DFT results

The oxygen self-interstitial in monoclinic HfO2 (charge -1, spin 1/2, about C1 symmetry, nucleus: Hf with 8 O at 2.06 to 2.31 Å, 2.1 Å from the atom with the most spin) was studied in HSE06 (remark: this charge is never the stable one; the isotropic part lacks core polarization), where its principal ¹⁷⁷Hf hyperfine value (smallest in size) equals -25.9 MHz, its principal ¹⁷⁷Hf hyperfine value (middle in size) equals -26.4 MHz and its principal ¹⁷⁷Hf hyperfine value (largest in size) equals -27.9 MHz.